Computed values

According to scalar-relativistic r²SCAN, an isolated Ag⁰–Bi⁰ atom pair (lowest electronic state found, relative to the separate atoms) (remark: not checked against measurements; lacks spin-orbit coupling, which matters here) has an interaction energy (1.2 Å apart) of 142.2 eV, an interaction energy (1.3 Å apart) of 92.09 eV, an interaction energy (1.4 Å apart) of 59.49 eV, an interaction energy (1.5 Å apart) of 38.06 eV, an interaction energy (1.6 Å apart) of 24.12 eV and an interaction energy (1.8 Å apart) of 9.027 eV.
According to scalar-relativistic CCSD(T), an isolated Si⁰–Sc⁰ atom pair (lowest electronic state found, relative to the separate atoms) (remark: not checked against measurements) has an interaction energy (1 Å apart) of 75.96 eV, an interaction energy (1.1 Å apart) of 48.14 eV, an interaction energy (1.2 Å apart) of 30.56 eV, an interaction energy (1.3 Å apart) of 19.59 eV, an interaction energy (1.4 Å apart) of 12.65 eV and an interaction energy (1.5 Å apart) of 8.121 eV.
At the scalar-relativistic PBE0 level, an isolated pair of neutral He and Hg atoms (lowest electronic state found, relative to the separate atoms) (remark: not checked against measurements) shows an interaction energy (0.35 Å apart) of 736.0 eV, an interaction energy (0.4 Å apart) of 520.9 eV, an interaction energy (0.45 Å apart) of 376.0 eV, an interaction energy (0.5 Å apart) of 276.4 eV, an interaction energy (0.6 Å apart) of 157.5 eV and an interaction energy (0.7 Å apart) of 95.09 eV.
At the scalar-relativistic Hartree-Fock level, an isolated N⁰–Hf⁰ atom pair (lowest electronic state found, relative to the separate atoms) (remark: not checked against measurements) shows an interaction energy (0.5 Å apart) of 753.5 eV, an interaction energy (0.6 Å apart) of 416.7 eV and an interaction energy (0.7 Å apart) of 235.6 eV.
At the scalar-relativistic r²SCAN level, an isolated pair of neutral Fe and Y atoms (lowest electronic state found, relative to the separate atoms) (remark: not checked against measurements) shows an interaction energy (0.25 Å apart) of 10357.6 eV, an interaction energy (0.3 Å apart) of 6841.0 eV, an interaction energy (0.35 Å apart) of 4536.3 eV, an interaction energy (0.4 Å apart) of 3140.9 eV, an interaction energy (0.45 Å apart) of 2255.8 eV and an interaction energy (0.5 Å apart) of 1649.3 eV.
At the scalar-relativistic LDA level, an isolated pair of neutral F and Mn atoms (lowest electronic state found, relative to the separate atoms) (remark: not checked against measurements) shows an interaction energy (0.125 Å apart) of 10949.6 eV, an interaction energy (0.15 Å apart) of 7937.0 eV, an interaction energy (0.2 Å apart) of 4516.4 eV, an interaction energy (0.25 Å apart) of 2797.0 eV, an interaction energy (0.3 Å apart) of 1860.4 eV and an interaction energy (0.35 Å apart) of 1302.6 eV.
According to scalar-relativistic Hartree-Fock, an isolated pair of neutral Sr and Hg atoms (lowest electronic state found, relative to the separate atoms) (remark: not checked against measurements) has an interaction energy (0.8 Å apart) of 689.7 eV, an interaction energy (0.9 Å apart) of 424.7 eV, an interaction energy (1 Å apart) of 267.2 eV, an interaction energy (1.1 Å apart) of 172.7 eV, an interaction energy (1.2 Å apart) of 114.5 eV and an interaction energy (1.3 Å apart) of 77.60 eV.
According to scalar-relativistic MP2, an isolated Mn⁰–Ba⁰ atom pair (lowest electronic state found, relative to the separate atoms) (remark: not checked against measurements) has an interaction energy (0.9 Å apart) of 247.9 eV, an interaction energy (1 Å apart) of 152.0 eV, an interaction energy (1.1 Å apart) of 95.88 eV, an interaction energy (1.2 Å apart) of 61.44 eV, an interaction energy (1.3 Å apart) of 38.30 eV and an interaction energy (1.8 Å apart) of 4.484 eV.
According to scalar-relativistic CCSD(T), an isolated Cs⁰–Lu⁰ atom pair (lowest electronic state found, relative to the separate atoms) (remark: not checked against measurements) has an interaction energy (2 Å apart) of 9.062 eV, an interaction energy (2.4 Å apart) of 2.468 eV, an interaction energy (2.6 Å apart) of 1.256 eV, an interaction energy (2.8 Å apart) of 0.589 eV, an interaction energy (3 Å apart) of 0.213 eV and an interaction energy (3.25 Å apart) of -0.017 eV.
According to scalar-relativistic ωB97M-V, an isolated Ru⁰–Ag⁰ atom pair (lowest electronic state found, relative to the separate atoms) (remark: not checked against measurements) has an interaction energy (0.35 Å apart) of 8236.1 eV, an interaction energy (0.4 Å apart) of 5640.9 eV, an interaction energy (0.45 Å apart) of 4020.6 eV, an interaction energy (0.5 Å apart) of 2967.3 eV, an interaction energy (0.6 Å apart) of 1695.8 eV and an interaction energy (0.7 Å apart) of 981.6 eV.
According to scalar-relativistic LDA, an isolated pair of neutral Mn and Fe atoms (lowest electronic state found, relative to the separate atoms) (remark: not checked against measurements) has an interaction energy (0.5 Å apart) of 1081.7 eV, an interaction energy (0.6 Å apart) of 542.8 eV, an interaction energy (0.7 Å apart) of 289.5 eV, an interaction energy (0.8 Å apart) of 162.0 eV, an interaction energy (0.9 Å apart) of 91.45 eV and an interaction energy (1 Å apart) of 50.26 eV.
At the scalar-relativistic PBE0 level, an isolated pair of neutral Na and Ni atoms (lowest electronic state found, relative to the separate atoms) (remark: not checked against measurements) shows an interaction energy (1 Å apart) of 47.14 eV, an interaction energy (1.1 Å apart) of 28.55 eV, an interaction energy (1.2 Å apart) of 17.50 eV, an interaction energy (1.3 Å apart) of 10.89 eV, an interaction energy (1.4 Å apart) of 6.884 eV and an interaction energy (1.5 Å apart) of 4.367 eV.
According to scalar-relativistic PBE0, an isolated C⁰–Ca⁰ atom pair (lowest electronic state found, relative to the separate atoms) (remark: not checked against measurements) has an interaction energy (0.8 Å apart) of 66.30 eV, an interaction energy (0.9 Å apart) of 37.88 eV, an interaction energy (1 Å apart) of 21.94 eV, an interaction energy (1.1 Å apart) of 13.02 eV, an interaction energy (1.2 Å apart) of 7.890 eV and an interaction energy (1.3 Å apart) of 4.772 eV.
According to scalar-relativistic r²SCAN, an isolated Hg⁰–Pb⁰ atom pair (lowest electronic state found, relative to the separate atoms) (remark: not checked against measurements; lacks spin-orbit coupling, which matters here) has an interaction energy (1.2 Å apart) of 176.7 eV, an interaction energy (1.3 Å apart) of 116.3 eV, an interaction energy (1.4 Å apart) of 76.10 eV, an interaction energy (1.5 Å apart) of 49.62 eV, an interaction energy (1.6 Å apart) of 32.29 eV and an interaction energy (1.8 Å apart) of 13.41 eV.
According to scalar-relativistic r²SCAN, an isolated B⁰–La⁰ atom pair (lowest electronic state found, relative to the separate atoms) (remark: not checked against measurements) has an interaction energy (0.45 Å apart) of 804.3 eV, an interaction energy (0.5 Å apart) of 599.7 eV, an interaction energy (0.6 Å apart) of 344.5 eV and an interaction energy (0.7 Å apart) of 208.8 eV.
According to scalar-relativistic PBE0, an isolated pair of neutral Sc and Os atoms (lowest electronic state found, relative to the separate atoms) (remark: not checked against measurements; lacks spin-orbit coupling, which matters here) has an interaction energy (1 Å apart) of 130.2 eV, an interaction energy (1.1 Å apart) of 77.31 eV, an interaction energy (1.2 Å apart) of 44.85 eV, an interaction energy (1.3 Å apart) of 24.67 eV, an interaction energy (1.4 Å apart) of 12.28 eV and an interaction energy (1.5 Å apart) of 4.936 eV.
At the scalar-relativistic Hartree-Fock level, an isolated Xe⁰–Bi⁰ atom pair (lowest electronic state found, relative to the separate atoms) (remark: not checked against measurements; lacks spin-orbit coupling, which matters here) shows an interaction energy (3.25 Å apart) of 0.735 eV, an interaction energy (3.5 Å apart) of 0.398 eV, an interaction energy (3.75 Å apart) of 0.214 eV and an interaction energy (4 Å apart) of 0.114 eV.
At the scalar-relativistic Hartree-Fock level, an isolated Fe⁰–Cu⁰ atom pair (lowest electronic state found, relative to the separate atoms) (remark: not checked against measurements) shows an interaction energy (1.2 Å apart) of 35.34 eV, an interaction energy (1.3 Å apart) of 22.87 eV, an interaction energy (1.4 Å apart) of 15.16 eV, an interaction energy (1.5 Å apart) of 10.23 eV, an interaction energy (1.6 Å apart) of 6.975 eV and an interaction energy (1.8 Å apart) of 3.230 eV.
At the scalar-relativistic r²SCAN level, an isolated S⁰–Tl⁰ atom pair (lowest electronic state found, relative to the separate atoms) (remark: not checked against measurements) shows an interaction energy (0.7 Å apart) of 629.4 eV, an interaction energy (0.8 Å apart) of 380.6 eV and an interaction energy (0.9 Å apart) of 233.7 eV.
At the scalar-relativistic r²SCAN level, an isolated pair of neutral Ti and Rb atoms (lowest electronic state found, relative to the separate atoms) (remark: not checked against measurements; r2SCAN's free Ti atom has a configuration that isn't the lowest in CCSD(T)) shows an interaction energy (1.6 Å apart) of 12.85 eV, an interaction energy (1.8 Å apart) of 5.901 eV, an interaction energy (2 Å apart) of 2.692 eV, an interaction energy (2.2 Å apart) of 1.207 eV, an interaction energy (2.4 Å apart) of 0.454 eV and an interaction energy (2.6 Å apart) of 0.005 eV.
At the scalar-relativistic r²SCAN level, an isolated Rb⁰–Hg⁰ atom pair (lowest electronic state found, relative to the separate atoms) (remark: not checked against measurements) shows an interaction energy (2.4 Å apart) of 2.179 eV, an interaction energy (2.6 Å apart) of 1.164 eV, an interaction energy (2.8 Å apart) of 0.577 eV, an interaction energy (3 Å apart) of 0.241 eV, an interaction energy (3.25 Å apart) of 0.025 eV and an interaction energy (3.5 Å apart) of -0.069 eV.
At the scalar-relativistic Hartree-Fock level, an isolated Mg⁰–Kr⁰ atom pair (lowest electronic state found, relative to the separate atoms) (remark: not checked against measurements) shows an interaction energy (1.8 Å apart) of 6.388 eV, an interaction energy (2 Å apart) of 3.618 eV, an interaction energy (2.2 Å apart) of 2.215 eV, an interaction energy (2.4 Å apart) of 1.449 eV, an interaction energy (2.6 Å apart) of 0.986 eV and an interaction energy (2.8 Å apart) of 0.682 eV.
At the scalar-relativistic r²SCAN level, an isolated Sc⁰–Ru⁰ atom pair (lowest electronic state found, relative to the separate atoms) (remark: not checked against measurements) shows an interaction energy (0.25 Å apart) of 9598.6 eV, an interaction energy (0.3 Å apart) of 6399.4 eV, an interaction energy (0.35 Å apart) of 4310.0 eV, an interaction energy (0.4 Å apart) of 2996.3 eV, an interaction energy (0.45 Å apart) of 2155.2 eV and an interaction energy (0.5 Å apart) of 1586.9 eV.
According to scalar-relativistic ωB97M-V, an isolated Li⁰–Pb⁰ atom pair (lowest electronic state found, relative to the separate atoms) (remark: not checked against measurements; lacks spin-orbit coupling, which matters here) has an interaction energy (2.2 Å apart) of -0.918 eV.
At the scalar-relativistic Hartree-Fock level, an isolated H⁰–P⁰ atom pair (lowest electronic state found, relative to the separate atoms) (remark: not checked against measurements) shows an interaction energy (1.2 Å apart) of -1.553 eV.
According to scalar-relativistic Hartree-Fock, an isolated Ni⁰–Mo⁰ atom pair (lowest electronic state found, relative to the separate atoms) (remark: not checked against measurements) has an interaction energy (0.25 Å apart) of 11877.8 eV, an interaction energy (0.3 Å apart) of 7610.8 eV, an interaction energy (0.35 Å apart) of 5106.4 eV, an interaction energy (0.4 Å apart) of 3553.4 eV, an interaction energy (0.45 Å apart) of 2528.0 eV and an interaction energy (0.5 Å apart) of 1850.5 eV.
At the scalar-relativistic CCSD(T) level, an isolated Mn⁰–Rb⁰ atom pair (lowest electronic state found, relative to the separate atoms) (remark: not checked against measurements) shows an interaction energy (0.8 Å apart) of 308.9 eV, an interaction energy (0.9 Å apart) of 187.3 eV, an interaction energy (1 Å apart) of 119.7 eV, an interaction energy (1.1 Å apart) of 77.47 eV, an interaction energy (1.2 Å apart) of 51.27 eV and an interaction energy (1.3 Å apart) of 34.46 eV.
At the scalar-relativistic PBE0 level, an isolated H⁰–C⁰ atom pair (lowest electronic state found, relative to the separate atoms) (remark: not checked against measurements) shows an interaction energy (0.25 Å apart) of 128.8 eV, an interaction energy (0.3 Å apart) of 89.63 eV, an interaction energy (0.35 Å apart) of 63.14 eV, an interaction energy (0.4 Å apart) of 44.58 eV, an interaction energy (0.45 Å apart) of 31.30 eV and an interaction energy (0.5 Å apart) of 21.68 eV.
According to scalar-relativistic ωB97M-V, an isolated N⁰–Ge⁰ atom pair (lowest electronic state found, relative to the separate atoms) (remark: not checked against measurements) has an interaction energy (0.9 Å apart) of 54.43 eV, an interaction energy (1 Å apart) of 31.12 eV, an interaction energy (1.1 Å apart) of 16.31 eV, an interaction energy (1.2 Å apart) of 7.173 eV, an interaction energy (1.3 Å apart) of 1.752 eV and an interaction energy (1.4 Å apart) of -1.284 eV.
At the scalar-relativistic LDA level, an isolated pair of neutral Sn and Bi atoms (lowest electronic state found, relative to the separate atoms) (remark: not checked against measurements; lacks spin-orbit coupling, which matters here) shows an interaction energy (1.2 Å apart) of 146.7 eV, an interaction energy (1.3 Å apart) of 94.48 eV, an interaction energy (1.4 Å apart) of 61.06 eV, an interaction energy (1.5 Å apart) of 39.32 eV, an interaction energy (1.6 Å apart) of 24.95 eV and an interaction energy (1.8 Å apart) of 8.838 eV.
According to scalar-relativistic MP2, an isolated Ne⁰–P⁰ atom pair (lowest electronic state found, relative to the separate atoms) (remark: not checked against measurements) has an interaction energy (0.1 Å apart) of 11158.6 eV, an interaction energy (0.125 Å apart) of 7837.3 eV, an interaction energy (0.15 Å apart) of 5792.6 eV, an interaction energy (0.2 Å apart) of 3447.8 eV, an interaction energy (0.25 Å apart) of 2179.9 eV and an interaction energy (0.3 Å apart) of 1442.5 eV.
At the scalar-relativistic CCSD(T) level, an isolated Mg⁰–I⁰ atom pair (lowest electronic state found, relative to the separate atoms) (remark: not checked against measurements) shows an interaction energy (0.2 Å apart) of 11150.5 eV, an interaction energy (0.25 Å apart) of 6882.9 eV, an interaction energy (0.3 Å apart) of 4586.9 eV, an interaction energy (0.35 Å apart) of 3197.9 eV, an interaction energy (0.4 Å apart) of 2264.7 eV and an interaction energy (0.45 Å apart) of 1639.0 eV.